Calculations on an O atom (bonded to 3 Hf at 2.04 to 2.07 Å; 2.6 Å from the defect's centre; 3.6 Å into the amorphous HfO2 from the interface) at an O vacancy (charge 0; 5.3 Å into the amorphous HfO2 from the interface) in a stack of HfO$_{2}$ layer on the (001) surface of silicon with HSE06 (remark: one small model of the interface) yield a q$_{IAO}$(O) in the ground state of -0.73 e.
With HSE06, we obtain for an O atom (bonded to 1 Si at 1.62 Å and 1 Hf at 1.97 Å with an angle of 105°; 3.2 Å from the defect's centre; 0.4 Å into the amorphous SiO2 from the interface) at an O vacancy with 2 Al in place of 2 Hf beside it (charge -2; 1.3 Å into the monoclinic HfO2 from the interface) in a stack of monoclinic HfO2(001) on amorphous SiO2 (remark: one small model of the interface; includes a wider rearrangement of the stack) a q$_{IAO}$(O) in the ground state of -0.83 e.
With HSE06 on HSE06+D3(BJ) geometries, we obtain for an O atom (bonded to 2 Hf at 1.96 to 2.00 Å with an angle of 107°; 3.9 Å from the defect's centre; 0.8 Å into the amorphous HfO2 from the interface) at a Se vacancy with added 2 H (charge 0; 2.0 Å into the monolayer WSe2 from the interface) in a stack of amorphous HfO$_{2}$ film on a monolayer of WSe$_{2}$ (remark: one small model of the interface) a q$_{IAO}$(O) in the ground state of -0.77 e.
Calculations on an O atom (bonded to 1 H at 1.01 Å and 3 In at 2.18 to 2.28 Å; bonded to the added H; 3.8 Å into the amorphous In2O3 from the interface) at an In vacancy with added 3 H (charge 0; 3.4 Å into the amorphous In2O3 from the interface) in a stack of amorphous HfO2 on amorphous In2O3 with HSE06 (remark: one small model of the interface; includes a wider rearrangement of the stack) yield a q$_{IAO}$(O) in the ground state of -0.76 e.
Calculations on an O atom (bonded to 2 Si at 1.63 to 1.64 Å with an angle of 143°; 4.3 Å from the defect's centre; 0.6 Å into the amorphous SiO2 from the Si0.75Ge0.25/SiO2 interface at the channel's upper face) at a Si vacancy with added H (charge 0; spin moment 1 μB; 2.7 Å into the Si0.75Ge0.25 from the Si0.75Ge0.25/SiO2 interface at the channel's upper face) in a stack of HfO2/SiO2 on Si0.75Ge0.25(001) strained to Si with HSE06 (remark: one small model of the interface; the alloy is an ordered stand-in) yield a q$_{IAO}$(O) in the ground state of -0.91 e.
Calculations on an O atom (bonded to 2 Si at 1.55 to 1.68 Å with an angle of 146°; 2.4 Å from the defect's centre; 6.4 Å into the amorphous SiO2 from the other interface) at an O vacancy (charge +2; 5.9 Å into the amorphous SiO2 from the interface) in a stack of amorphous Al2O3 on amorphous SiO2 with HSE06 (remark: one small model of the interface) yield a q$_{IAO}$(O) in the ground state of -0.86 e.
With HSE06, we obtain for an O atom (bonded to 1 Ga at 1.94 Å and 3 Zn at 1.98 to 2.09 Å; 2.9 Å from the defect's centre; 2.2 Å into the amorphous InGaZnO4 from the interface) at interstitial O (charge -2; 1.8 Å into the amorphous InGaZnO4 from the interface) in a stack of a-SiO$_{2}$/a-InGaZnO$_{4}$ stack (remark: one small model of the interface; includes a wider rearrangement of the stack) a q$_{IAO}$(O) in the ground state of -1.18 e.
With HSE06, we obtain for an O atom (bonded to 4 Al at 1.89 to 2.13 Å; 2.6 Å from the defect's centre; 1.9 Å into the amorphous Al2O3 from the interface) at an O vacancy (charge 0; 1.9 Å into the amorphous Al2O3 from the interface) in a stack of amorphous Al2O3 on amorphous InGa3Zn2O8 (remark: one small model of the interface) a q$_{IAO}$(O) in the ground state of -0.86 e.
With HSE06, we obtain for an O atom (bonded to 1 Si at 1.62 Å and 1 Sb at 1.98 Å with an angle of 135°; bonded to the added Sb; 1.7 Å into the amorphous SiO2 from the interface) at a Si dangling bond (backed by three O) with Sb in place of the Si (charge 0; 3.0 Å into the amorphous SiO2 from the interface) in a stack of SiO$_{2}$ layer on the (001) surface of silicon (remark: one small model of the interface) a q$_{IAO}$(O) in the ground state of -0.93 e.
Calculations on an O atom (bonded to 3 Al at 1.79 to 1.94 Å; 4.3 Å from the defect's centre; 4.4 Å into the amorphous Al2O3 from the other interface) at an O vacancy (charge +2; 3.3 Å into the amorphous Al2O3 from the interface) in a stack of a-Al$_{2}$O$_{3}$/a-In$_{3}$GaZn$_{2}$O$_{8}$ stack with HSE06 (remark: one small model of the interface; includes a wider rearrangement of the stack) yield a q$_{IAO}$(O) in the ground state of -0.88 e.
Calculations on an O atom (bonded to 1 Si at 1.60 Å and 1 Sb at 2.01 Å with an angle of 112°; bonded to the added Sb; 2.9 Å into the amorphous SiO2 from the interface at the Si face (0001) of 4H-SiC) at a Si dangling bond (backed by three O) with Sb in place of the Si (charge 0; 4.8 Å into the amorphous SiO2 from the interface at the Si face (0001) of 4H-SiC) in a stack of SiO$_{2}$/4H-SiC (polar faces) with HSE06 (remark: one small model of the interface) yield a q$_{IAO}$(O) in the ground state of -0.92 e.
Calculations on an O atom (bonded to 3 Al at 1.79 to 1.80 Å; 2.0 Å from the defect's centre; 3.0 Å into the amorphous Al2O3 from the interface at the Si face (0001) of 4H-SiC) at interstitial H (charge -1; 2.9 Å into the amorphous Al2O3 from the interface at the Si face (0001) of 4H-SiC) in a stack of Al$_{2}$O$_{3}$/4H-SiC(0001) with HSE06 (remark: one small model of the interface; includes a wider rearrangement of the stack) yield a q$_{IAO}$(O) in the ground state of -0.94 e.
With HSE06, we obtain for an O atom (bonded to 3 Al at 1.80 to 1.90 Å; 2.8 Å from the defect's centre; 1.0 Å into the amorphous Al2O3 from the interface) at an O vacancy with added F (charge +1; 0.9 Å into the amorphous Al2O3 from the interface) in a stack of a-Al$_{2}$O$_{3}$/a-InGaZnO$_{4}$ stack (remark: one small model of the interface; includes a wider rearrangement of the stack; atoms move off their sites) a q$_{IAO}$(O) in the ground state of -0.88 e.
Calculations on an O atom (bonded to 3 Hf at 2.07 to 2.20 Å and 1 In at 2.45 Å; 2.5 Å from the defect's centre; 0.6 Å into the amorphous HfO2 from the interface) at an O vacancy (charge 0; 2.0 Å into the amorphous HfO2 from the interface) in a stack of a-HfO$_{2}$/a-InGa$_{3}$Zn$_{2}$O$_{8}$ stack with HSE06 (remark: one small model of the interface; this charge may be bound only by the small cell) yield a q$_{IAO}$(O) in the ground state of -0.77 e.
Calculations on an O atom (bonded to 3 Al at 1.74 to 2.01 Å; 4.7 Å from the defect's centre; 2.5 Å into the amorphous Al2O3 from the interface) at an O vacancy (charge 0; 0.1 Å into the amorphous Al2O3 from the interface) in a stack of a-HfO$_{2}$/a-Al$_{2}$O$_{3}$ stack with HSE06 (remark: one small model of the interface; a lower structure may be missing) yield a q$_{IAO}$(O) in the ground state of -0.91 e.
Calculations on an O atom (bonded to 2 Al at 1.76 to 1.79 Å and 1 Ga at 2.06 Å; 2.5 Å from the defect's centre; 1.1 Å into the amorphous Al2O3 from the interface at the Ga face (0001) of Al0.25Ga0.75N) at an O vacancy (charge +2; 3.0 Å into the amorphous Al2O3 from the interface at the Ga face (0001) of Al0.25Ga0.75N) in a stack of Al$_{2}$O$_{3}$ on (0001) Al$_{0.25}$Ga$_{0.75}$N with HSE06 (remark: one small model of the interface; the glass has partly ordered) yield a q$_{IAO}$(O) in the ground state of -0.84 e.